Simulation summary

DFT-HSE06 gives the N interstitial in β-Ga2O3 (ground-state configuration in each charge state) (remark: not checked against measurements) a hydrostatic strain-induced shift in formation energy for charge state q = -1 at ΔV/V = -1.5%, with EF at the valence band maximum of 156 meV, a hydrostatic strain-induced shift in formation energy for charge state q = -1 at ΔV/V = +1.5%, with EF at the valence band maximum of -146 meV, a strain-induced shift in formation energy under -2% in-plane biaxial strain on (001), q = -1, EF = E_VBM of 170 meV, a strain-induced shift in formation energy under +2% in-plane biaxial strain on (001), q = -1, EF = E_VBM of -215 meV, a formation energy change ΔE_form at the VBM for defect charge -1 (uniaxial stress ∥ [100], -1% strain) of -7 meV and a formation energy change ΔE_form at the VBM for defect charge -1 (uniaxial stress ∥ [100], +1% strain) of 14 meV.

rev-vdW-DF2 gives the band of the Al-O stretch of OH bonded to Al (mixed with the motion of the slab's own bonds; 5 modes per cell) on hydroxylated α-Al2O3(1-102) surface with 4.1 terminal and 4.1 bridging OH groups per nm² (A_cell = 1.2 nm²) (remark: not checked against measurements) an infrared intensity per cell for polarization perpendicular to the surface of 160 km/mol.